DFT results

transition-state theory on r2SCAN+rVV10 gives tetrakis(dimethylamido)hafnium adsorbed on a full inhibitor layer of butanoic acid (bound by nPrCOOH + OH* → C4H7O2* + H2O; 5.0 per nm²), less one molecule per cell, on amorphous HfO2 with 6.7 OH per nm² (1.19 nm² cell) (remark: not checked against measurements; one patch of a glass that a learned potential made; with estimated vibrations) an Arrhenius desorption activation energy of the intact molecule at 250 °C of 0.75 eV, a log10(A_des / s⁻¹) for molecular desorption at 250 °C of 19.1, a lg(k_des/s⁻¹), molecular desorption, T = 150 °C of 10.2, a lg(k_des/s⁻¹), molecular desorption, T = 250 °C of 11.9 and a lg(k_des/s⁻¹), molecular desorption, T = 350 °C of 13.0.